formula  symmetry  case  method  remark  result
fragmentation of surface-bound CH2CH(CH2)NC(CH2)NC(CH2)CH2 into CH2C(CH2)NC(CH2)N and CH2CHCH2 adsorbates on NiSi(010) (Ni and Si in the terminating layer, unit cell edges b < a < c)  -  -  r2SCAN+rVV10//rev-vdW-DF2  not checked against measurements; the surface itself rearranges  ΔE_rxn (species adsorbed separately) 0.04 eV
In–P bond oxidation in In(OH)2(H2O)-PH2 (InP model cluster) by aqueous HO2⁻  -  stepwise oxidative pathway, 1 M etchant, 3 added explicit waters  ωB97M-V/SMD//B3LYP-D4  this method missed its lab check; includes the metal's uptake of water; the metal may hold too few waters  electronic energy of TS3 (In–P bond cleavage and H transfer) relative to separated reactants -379.3 kJ/mol
the gas-phase silylation WOF4 + Si2Cl6 → WO(SiCl3)F3 + SiCl3F  -  -  ωB97X-D3(BJ)  -  entropy of activation at 298 K with respect to the free reactants (singlet channel, 1 bar standard state) -191.5 J/(mol K); vibrational zero-point component of Δ‡H on the singlet PES referenced to the separated reactants 3.4 kJ/mol
N2H4(ads) → 2 NH2(ads) on Mo(321) with 6.3 preadsorbed I atoms per nm²  -  in-plane cell area 1.11 nm²  harmonic transition-state theory on optB88-vdW//rev-vdW-DF2  the same calculation in rev-vdW-DF2 missed its lab check on clean surfaces' barriers; the barrier may be too high, as the path starts above the reactants' lowest state  lg(k_fwd/s⁻¹) at 200 °C 5.2; lg(k_fwd/s⁻¹) at 300 °C 6.7; lg(k_fwd/s⁻¹) at 400 °C 7.7; base-10 logarithm of the per-site reverse rate constant in s⁻¹ at 300 °C and unit coverages -17.3
Ru  P63/mmc  ordered alloy with Re on 1 of 16 Ru sites, neutral Ru15Re cell of symmetry P-6m2, in tension along [0001], other stresses relaxed  RPBE  not checked against measurements; earlier instabilities weren't tested; the pure host has one before its peak  theoretical tensile strength, taken at the first true-stress peak 39.8 GPa; engineering strain at the peak of the tensile stress–strain curve 11.1 %
attack by two HF(aq) on the SiN_x model cluster Si(NH2)(OH)2-N(SiH3)2 with rupture of the Si–N bond  -  associative route in 1 M pre-associated etchant with 3 extra explicit solvent waters  PBE0-D3(BJ)/SMD//B3LYP-D4  this method missed its lab check; the change with temperature is unreliable; probably overstates the barrier, as another protonated group would leave first; ωB97M-V's Si-N barriers are far below those from measured etch rates  base-10 logarithm of the per-bond Eyring rate in s⁻¹ at 80 °C and a pre-associated etchant concentration of 1 mol L⁻¹ 7.4
excess chlorine atom in a-Ti42C17N41  -  average over structural realizations  r2SCAN on a learned potential's geometries  a learned potential made the glass; too high, as those sites weren't relaxed in DFT  median ΔE of the other sites relative to the lowest-energy site 3.93 eV
cubic aluminum antimonide  F-43m, cubic  copper on the aluminum sublattice at the Sb-core 30° Shockley partial dislocation, Burgers vector 1/6⟨112⟩, line along ⟨110⟩, glide plane (111), core structure: glide set, with its core atoms paired along the line, one defect per 17.5 Å of line  DFT (r2SCAN)  this method missed its lab check in Si  E_b to the dislocation (q = 0, E_b > 0 attractive) 0.80 eV
4H-silicon carbide  P6_3mc, hexagonal  Si-site vanadium neighboring H at an interstitial site, k configuration on the Si sublattice, M(q = +1) = 1 μ_B, M(q = 0) = 2 μ_B  HISS  such values missed their lab check  E_em for electron capture at q = +1 (vertical, if radiative) 1.83 eV; E_opt (vertical), electron photoionization to the conduction band from charge 0 2.97 eV; vertical emission energy for radiative hole capture at charge state 0 0.71 eV; vertical photoionization energy for hole emission from charge state +1 1.85 eV
BN  F-43m  C on B's site next to a vacancy of N, charge +1, spin 1/2, about C3v symmetry  hybrid DFT (HSE06)  -  total boron spin population 0.31 electrons; total carbon spin population 0.56 electrons; total nitrogen spin population 0.13 electrons
ZB indium phosphide  -  Mg-N pair (Mg_In–N_P), charge -1, atom: N with 1 Mg at 2.10 Å and 3 In at 2.23 Å, part of the defect  r2SCAN ΔSCF  such values missed their lab check; one k-point can split like atoms by about 0.3 eV  N 1s core-level binding energy shift relative to substitutional N on the P site in charge state 0 -0.55 eV; initial-state N 1s binding-energy shift with respect to the N_P defect with charge 0 -0.70 eV; final-state screening term in ΔE_B(N 1s) relative to N_P(q = 0) 0.15 eV
gaseous Ni(OH)(iPr-amd)  -  name: (N,N'-diisopropylacetamidinato)(hydroxo)nickel  ωB97M-V//ωB97X-D3(BJ)  not checked against measurements; the double hybrid and the other functionals disagree  VEA 0.52 eV
hexagonal gallium nitride  P6_3mc, hexagonal  N primary knock-on atom (PKA), wurtzite, coordinated by 4 Ga, 192-atom supercell at 0 K, recoil direction about 3° from [10-10] and 59° from the direction to a bonded neighbor, impact parameter 0.5 Å with the Ga atom 3.7 Å ahead, single trajectory at a recoil energy of 20.6 eV  r2SCAN molecular dynamics  -  instantaneous KE of the primary recoil (t = 26.18 fs) 4.38 eV; instantaneous KE of the primary recoil (t = 38.98 fs) 0.77 eV; instantaneous KE of the primary recoil (t = 59.05 fs) 1.71 eV; instantaneous KE of the primary recoil (t = 87.85 fs) 1.09 eV; instantaneous KE of the primary recoil (t = 130.68 fs) 0.02 eV; instantaneous KE of the primary recoil (t = 195.51 fs) 0.12 eV
reaction Rh(EtCp)(chd)* → Rh(cyclo[CH2CHCHCHCHCH])(EtCp)* + H* on Rh(100)  -  chd: 1,3-cyclohexadiene  harmonic transition-state theory on optB88-vdW//rev-vdW-DF2  the same calculation in rev-vdW-DF2 missed its lab check on barriers; an adsorbate's ring lies on the surface, and has nearly left its metal; a lower path, on which other bonds change too, may exist  base-10 logarithm of the per-site reverse rate constant in s⁻¹ at 300 °C and unit coverages -25.4
C2H4NO2⁻ binding to [V(H2O)6]³⁺ in water (giving [V(C2H5NO2)(OH)(H2O)4]²⁺ + H2O)  -  ligand, in any protonation state: glycinate  ωB97M-V/SMD//B3LYP-D4 with 12 explicit outer waters  this method missed its lab check; the method's mean absolute error on like measurements is 2.5 log units  decadic logarithm of the complexation constant at 25 °C 8.6; standard Gibbs free energy of reaction at 25 °C -48.9 kJ/mol
reaction TaF4(NiPr2)(g) + e⁻ → TaF4(g) + NiPr2⁻(g)  -  -  PBE0-D3(BJ)//ωB97X-D3(BJ)  not checked against measurements  minimum energy thermochemically required for the reaction at 0 K 3.06 eV